Simulation summary

hexagonal RbAuTe₂ (P6₃/mmc) by PBEsol -> V/N 32.3 Å³/atom